Simulation summary

According to r²SCAN+SOC, PbHgSTe in P4/mmm has a heat of formation of -0.3 eV per atom.